First-principles data

## adsorbate-free W (110) facet, C atom (bonded to 2 H, O and C) of intact adsorbed EtOH, adsorbate coverage of 0.88 per nm²
PBEsol ΔSCF on r²SCAN+rVV10 geometries results
remark: not checked against measurements
core-level C 1s binding-energy shift (relative to C bonded to 2 H, O and C in gaseous EtOH, after adding the adsorbate-free surface's work function): -0.74 eV

## Ir(111), with a quarter layer of O in fcc hollows (2×2), after adsorbing 7.9 Cl per nm², reaction HCl(g) → Cl(surface) + 1/2 H2(g), cell area 1.02 nm²
rev-vdW-DF2//r²SCAN+rVV10 results
remark: r2SCAN+rVV10 missed its lab check
average ΔE of reaction over the coverage range from zero to the present coverage: -0.32 eV

## vapor-phase elimination of atomic F from SnH2F2 to give SnH2F
B2GP-PLYP-D3(BJ)//ωB97X-D3(BJ) results
remark: not checked against measurements
BDE(0 K): 5.03 eV

## Si(111), with one H on each top Si atom, then modified (added HCl: 1.7 per nm²), recoil ejection of SiH2 from the surface, kick along the outward normal to the group SiH2 as a whole, which has 2 Si-Si bonds to the surface and whose Si lies 0.93 Å below the highest atom, 1.15 nm² cell at 0 K, one trajectory after a recoil of 6.658 eV
r²SCAN molecular dynamics results
E_kin,⊥(SiH2) at t = 8.31 fs: 5.87 eV
E_kin,⊥(SiH2) at t = 17.41 fs: 4.22 eV
E_kin,⊥(SiH2) at t = 27.21 fs: 2.66 eV
E_kin,⊥(SiH2) at t = 41.74 fs: 1.23 eV
E_kin,⊥(SiH2) at t = 64.78 fs: 0.68 eV

## gas-phase reaction AlEt2Cl → AlEt2 + Cl
PBE0-D3(BJ) results
Al-L bond length in the reactant (L = leaving ligand, bound through Cl): 2.116 Å
cumulative Wiberg-Mayer bond order of the leaving ligand to the remaining fragment: 0.94
relaxed bond force constant k_relaxed for the bond that dissociates: 231 N/m
QTAIM charge of the leaving ligand in the reactant: -0.83 e
De to unrelaxed fragments: 511 kJ/mol

## a-TiO2 (4.1 OH/nm²), reaction [C2H5O]* + Ru(tmm)(CO)3 → [C2H5O]Ru(tmm)(CO)2* + CO (Ru(tmm)(CO)3 = tricarbonyl(trimethylenemethane)ruthenium) at a full inhibitor layer of ethanol (bound by EtOH + OH* → C2H5O* + H2O; 4.1 per nm²), 1.46 nm² supercell, gas pressure 10 Pa
transition-state theory on optB88-vdW//r²SCAN+rVV10 results
remark: not checked against measurements; an unconfirmed saddle; one patch of a glass that a learned potential made; the separated products may be too high; with estimated vibrations
log₁₀ of the net reaction rate per surface site (s⁻¹) at 150 °C, side reactions ignored: -10.6
log₁₀ of the net reaction rate per surface site (s⁻¹) at 250 °C, side reactions ignored: -8.7
log₁₀ of the net reaction rate per surface site (s⁻¹) at 350 °C, side reactions ignored: -7.5

## 4-atom Au cluster on the Ru(0001) surface, lowest-energy isomer identified, without surface reaction
r²SCAN+rVV10 results
remark: this method missed its lab check; a larger cell may hold a lower, longer shape; the program warned about an electronic state
Eb/n relative to isolated adatoms (positive = attractive): 0.12 eV
ΔE for detaching one adatom to infinite separation on the surface: 0.14 eV
E_form per atom (vs. bulk metal): -0.06 eV
average energy per atom needed to remove all atoms of the cluster from the surface to vacuum as free atoms: 3.87 eV
dissociation energy into adsorbed 2-atom and 2-atom clusters: 0.27 eV

## Si0.5Ge0.5(100)-(2×1), with one Cl on each dimer atom, methylsilane adsorbed, 1.22 nm² cell
r²SCAN+rVV10 results
remark: one random arrangement of the alloy
minimum Si(molecule)–Cl(surface) distance: 3.70 Å